Computed values

Crystal  System  Method  Remark  Gibbs energy of the reactant complex relative to the separated reactants (25 °C) [kJ/mol]  Gibbs energy of the first transition state relative to the separated reactants (Si-O forms, 25 °C) [kJ/mol]  Gibbs energy of the first intermediate relative to the separated reactants (adduct, 25 °C) [kJ/mol]  Gibbs energy of the second transition state relative to the separated reactants (Si-O forms, 25 °C) [kJ/mol]  Gibbs energy of the second intermediate relative to the separated reactants (adduct, 25 °C) [kJ/mol]  Gibbs energy of the third transition state relative to the separated reactants (Si-O breaks and H transfer, 25 °C) [kJ/mol]
aqueous-phase Si–N bond cleavage by H2O in the silicon nitride model cluster SiF3-N(SiH3)2  pure water, 2 explicit water molecules added, via the associative pathway  DLPNO-CCSD(T)/CBS//B3LYP-D4 plus ωB97M-V/SMD solvation  this method missed its lab check  33.2  37.1  19.0  52.0  43.2  55.1